- Cs3 K1 Na4 Se4 in P-43m: PET-OMAD-S (machine-learned potential) (remark: doubtful: the cell and its end members may not have kept one structure) ΔE_mix vs. F-43m KNaSe and F-43m CsNaSe 5.571 meV per atom